First-principles data

compound	system	theory	remark	result
methylated amorphous SiO2 with 2.8 Si-CH3/nm² and 1.4 OH/nm² (model of SiOCH)	NH3 adsorbed on a full inhibitor layer of bis(dimethylamino)dimethylsilane (bound by SiMe2(NMe2)2 + H* → SiC4H12N* + C2H7N; 0.7 per nm²), simulation cell cross-section 1.45 nm²	transition-state theory on HSE06-D3(BJ)//r2SCAN+rVV10	r2SCAN+rVV10 missed its lab check on layers' densities and losses; one patch of a glass that a learned potential made; the slab may have a lower form	Arrhenius activation energy of molecular desorption at 250 °C 0.25 eV; log10 of the molecular desorption rate constant in s⁻¹ at 150 °C 11.1; log10 of the molecular desorption rate constant in s⁻¹ at 250 °C 11.7; log10 of the molecular desorption rate constant in s⁻¹ at 350 °C 12.0; log10 of the molecular desorption rate constant in s⁻¹ at 450 °C 12.3
amorphous Si3N4 with 4.3 NH2 and 4.3 NH per nm²	MoCl5 adsorbed on a full inhibitor layer of acetic acid (bound by AcOH + NH2* → C2H3O2* + NH3; 4.3 per nm²), less one molecule per cell,, 1.16 nm² cell	transition-state theory on r2SCAN+rVV10	not checked against measurements; one patch of a glass that a learned potential made; the slab has a lower form; with estimated vibrations	Arrhenius activation energy of molecular desorption at 400 °C 1.27 eV; log10 of the prefactor of molecular desorption in s⁻¹ at 400 °C 19.1; log10 of the molecular desorption rate constant in s⁻¹ at 250 °C 6.8; log10 of the molecular desorption rate constant in s⁻¹ at 400 °C 9.6; log10 of the molecular desorption rate constant in s⁻¹ at 550 °C 11.3
amorphous Al2O3 with 7.2 OH/nm²	(dimethylamino)dimethyl(octyl)silane adsorbed, simulation cell cross-section 2.22 nm²	transition-state theory on rev-vdW-DF2//r2SCAN+rVV10	not checked against measurements; crowded by its periodic images; one patch of a glass that a learned potential made; the slab has a lower form	Arrhenius activation energy of molecular desorption at 250 °C 1.35 eV; log10 of the molecular desorption rate constant in s⁻¹ at 150 °C 6.5; log10 of the molecular desorption rate constant in s⁻¹ at 250 °C 9.6; log10 of the molecular desorption rate constant in s⁻¹ at 350 °C 11.7; log10 of the molecular desorption rate constant in s⁻¹ at 450 °C 13.2
bare tungsten(110)	tetrakis(dimethylamido)hafnium adsorbed on a full inhibitor layer of benzaldehyde (bound by benzaldehyde → C7H5O* + ½ H2; 2.0 per nm²), less one molecule per cell,, simulation cell cross-section 1.48 nm²	transition-state theory on r2SCAN+rVV10	not checked against measurements; with estimated vibrations	Arrhenius activation energy of molecular desorption at 250 °C 2.57 eV; log10 of the prefactor of molecular desorption in s⁻¹ at 250 °C 23.7; log10 of the molecular desorption rate constant in s⁻¹ at 150 °C -7.0; log10 of the molecular desorption rate constant in s⁻¹ at 250 °C -1.1; log10 of the molecular desorption rate constant in s⁻¹ at 350 °C 2.9